Simulation summary

At the ωB97M-V/SMD//B3LYP-D4 level, aqueous Si–N bond breaking in Si(NH$_{2}$)F$_{2}$–N(SiH$_{3}$)$_{2}$ (model cluster for silicon nitride) by the HO$_{2}$⁻ ion without breaking its O–O bond (3 further explicit waters, etchant at 1 mol/L, associative path) (remark: this method missed its lab check; no saddle was found, so a constrained structure stands in for it) shows a ΔG‡(TS1) vs. separated reactants (Si–O formation, 25 °C) of 25.9 kJ mol⁻¹.